At the ωB97M-V//ωB97X-D3(BJ) level, removal of one neutral chlorine atom from gaseous MoCl2(NH2)⁻ to leave MoCl(NH2)⁻ (remark: not checked against measurements; a ground state's spin is unsure) shows a ΔE_diss(0 K) of 4.64 eV. At the r²SCAN with spin–orbit coupling level, Sr2LiGe3 [Fmmm, orthorhombic] (r2SCAN structure, axes a < b < c) shows a v_F (Fermi-surface average) of 3.32 ×10⁵ m/s. According to r²SCAN+rVV10, NbCl5 on the 2×1 reconstructed Si(100) surface terminated by one H per dimer atom (coverage 0.85 per nm², intact) has a shortest bond from adsorbate Nb to surface H of 2.03 Å and a maximum adsorption-induced Nb–Cl bond length change of 0.060 Å. At the LAK on r²SCAN geometries level, an O atom (bonded to 1 Ga and 2 Zn; 3.29 Å from the defect) at interstitial H (charge -1; as a hydroxyl; nearest metals Zn at 2.4 Å, Zn at 2.4 Å, Zn at 2.4 Å, Zn at 2.9 Å and Zn at 3.0 Å) in InGaZnO4 in the amorphous phase (remark: such values missed their lab check; a learned potential made the glass; metals trap two of the electrons, and in HSE06 such forms are almost never as stable as charge +1; includes a lasting rearrangement of the glass; the sign means little, as η is near 1) shows a C_Q(¹⁷O) of -4.27 MHz.